DFT results

SevenNet-0 (machine-learned potential) run on GaAuK2I6 in P4/mmm finished: volume = 39.6 Å³ per atom
MACE-MPA-0 (machine-learned potential) run on Heusler MgNi2In in Fm-3m, -1.5% biaxial strain in the (001) plane finished: volume = 14.7 Å³ per atom